Calculated properties

crystal	case	theory	remark	reaction energy of the ligand's uptake [eV]
clean m-HfO$_{2}$($\bar{1}$11)	reaction Hf(dmae)2* + Hdmae(g) → Hf(dmae)3* + H* (on O) (dmae = 2-dimethylaminoethoxide) at a top Hf atom (originally bonded to 6 O), 1.31 nm² slab cell	r2SCAN+rVV10	not checked against measurements; a state may be metastable; crowded by its periodic images	-1.19
amorphous ZrF$_{4}$	reaction Zr* + NH3(g) → Zr(NH3)* at a top Zr atom (originally bonded to 6 F), 1.39 nm² slab cell	r2SCAN+rVV10	not checked against measurements; one site of one small amorphous model	-1.50
clean Sc$_{2}$O$_{3}$(111), bixbyite (D5_3) structure	reaction Sc(OCH3)* + CH3OH(g) → Sc(OCH3)2* + H* (on O) at a top Sc atom (originally bonded to 5 O), 1.67 nm² slab cell	ωB97M-V//r2SCAN+rVV10	not checked against measurements; a state may be metastable	-1.46
β-ZrF$_{4}$(100) with one additional formula unit of ZrF$_{4}$	reaction ZrBr2* + F* + SiBr4(g) → ZrBr3* + SiFBr3(g) at the added Zr atom (originally bonded to 6 F), 1.54 nm² slab cell	r2SCAN+rVV10	not checked against measurements; a state may be metastable	-0.25